Compound, System, Functional, Remark, Result
gaseous CCl3Br, name: bromotrichloromethane, CCSD(T)//ωB97X-D3(BJ), not checked against measurements, adiabatic ionization energy (the cation is in loosely held pieces) 10.13 eV; adiabatic electron affinity 1.39 eV; anion vertical detachment energy 2.83 eV
gaseous Co(CO)(NH3), name: ammine(carbonyl)cobalt, ωB97M-V//ωB97X-D3(BJ), not checked against measurements, adiabatic ionization energy 5.74 eV
gaseous GaCl(OSiMe3), name: chloro(trimethylsiloxo)gallium, ωB97M-V//ωB97X-D3(BJ), not checked against measurements, adiabatic ionization energy (the cation is rearranged) 5.98 eV
gaseous Mo(NMe2)4, name: tetrakis(dimethylamido)molybdenum, ωB97M-V//ωB97X-D3(BJ), not checked against measurements, adiabatic ionization energy 5.36 eV
gaseous CF3CH=CF2, "name: 1,1,3,3,3-pentafluoropropene", r2SCAN-D4//ωB97X-D3(BJ), -, adiabatic ionization energy 10.37 eV
gaseous Se(NH2)(NEtMe), name: amido(ethylmethylamido)selenium, PBE0-D3(BJ)//ωB97X-D3(BJ), not checked against measurements; the ion is at best metastable, adiabatic ionization energy 7.13 eV; adiabatic electron affinity (the anion is in loosely held pieces) -0.04 eV; anion vertical detachment energy (the anion is in loosely held pieces) 2.09 eV
gaseous Rh(C2H4)(CO), name: carbonyl(ethylene)rhodium, B2GP-PLYP-D3(BJ)//ωB97X-D3(BJ), not checked against measurements; a ground state's spin is unsure, adiabatic ionization energy 7.31 eV
gaseous CF3CFCFO, -, ωB97M-V//ωB97X-D3(BJ), not checked against measurements, adiabatic ionization energy 10.24 eV
gaseous MoO2ClI, name: chloroiododioxomolybdenum, B2GP-PLYP-D3(BJ)//ωB97X-D3(BJ), "not checked against measurements; includes a large, rough spin-orbit shift", adiabatic ionization energy 10.03 eV
gaseous MnCl2, name: manganese dichloride, B2GP-PLYP-D3(BJ)//ωB97X-D3(BJ), not checked against measurements; spin-contaminated, adiabatic ionization energy 10.96 eV; vertical electron affinity 1.25 eV; adiabatic electron affinity 1.28 eV; anion vertical detachment energy 1.30 eV
gaseous Ga(iPr), name: isopropylgallium, B2GP-PLYP-D3(BJ)//ωB97X-D3(BJ), not checked against measurements, adiabatic ionization energy 7.01 eV
gaseous GaEt2Cl, name: chlorodiethylgallium, PBE0-D3(BJ)//ωB97X-D3(BJ), not checked against measurements, adiabatic ionization energy 8.55 eV; adiabatic electron affinity 0.50 eV; anion vertical detachment energy 1.48 eV
gaseous (COF)2, name: oxalyl fluoride, r2SCAN-D4//ωB97X-D3(BJ), -, adiabatic ionization energy 11.58 eV
gaseous IrOBr2, name: dibromooxoiridium, B2GP-PLYP-D3(BJ)//ωB97X-D3(BJ), not checked against measurements, adiabatic ionization energy 9.04 eV; vertical electron affinity 2.30 eV; adiabatic electron affinity 2.72 eV
gaseous NH2I, name: iodoamine, B2GP-PLYP-D3(BJ)//ωB97X-D3(BJ), not checked against measurements, adiabatic ionization energy 8.87 eV; vertical electron affinity 0.06 eV; adiabatic electron affinity (the anion is in loosely held pieces) 1.51 eV; anion vertical detachment energy (the anion is in loosely held pieces) 3.29 eV
gaseous SbF5, name: antimony pentafluoride, ωB97M-V//ωB97X-D3(BJ), not checked against measurements, adiabatic ionization energy 13.83 eV; adiabatic electron affinity 3.26 eV; anion vertical detachment energy 4.69 eV
gaseous HO2, name: hydroperoxyl radical, r2SCAN-D4//ωB97X-D3(BJ), -, adiabatic ionization energy 11.08 eV
gaseous Ru(CO)3(NMe3), name: tricarbonyl(trimethylamine)ruthenium, B2GP-PLYP-D3(BJ)//ωB97X-D3(BJ), not checked against measurements, adiabatic ionization energy 7.00 eV; vertical electron affinity 0.36 eV; adiabatic electron affinity 0.80 eV; anion vertical detachment energy 1.47 eV
gaseous CuF, name: copper monofluoride, r2SCAN-D4//ωB97X-D3(BJ), not checked against measurements; the double hybrid and the other functionals disagree, adiabatic ionization energy 10.28 eV
gaseous MnMe, name: methylmanganese, CCSD(T)//ωB97X-D3(BJ), not checked against measurements; a ground state's spin is unsure, adiabatic ionization energy 6.66 eV; vertical electron affinity 0.86 eV; adiabatic electron affinity 0.89 eV
gaseous CF2ClI, name: chlorodifluoroiodomethane, r2SCAN-D4//ωB97X-D3(BJ), -, adiabatic ionization energy 9.84 eV
gaseous PtH, name: platinum monohydride, PBE0-D3(BJ)//ωB97X-D3(BJ), "not checked against measurements; includes a large, rough spin-orbit shift; the ion may have a lower form", adiabatic ionization energy 9.44 eV
gaseous WCl2Br, name: bromodichlorotungsten, ωB97M-V//ωB97X-D3(BJ), not checked against measurements; a ground state's spin is unsure, adiabatic ionization energy 8.22 eV
gaseous c-C4F8, name: octafluorocyclobutane, ωB97M-V//ωB97X-D3(BJ), -, adiabatic ionization energy 11.25 eV; adiabatic electron affinity 0.69 eV